At the r2SCAN level, carbon substituting for silicon paired with gallium substituting for silicon in low quartz (silica) (charge -1, C1 symmetry, local vibrational mode: the 2nd highest of 5, in a phonon gap) shows a tilt of the defect C atom's oscillation direction away from the c-axis of 55 degrees.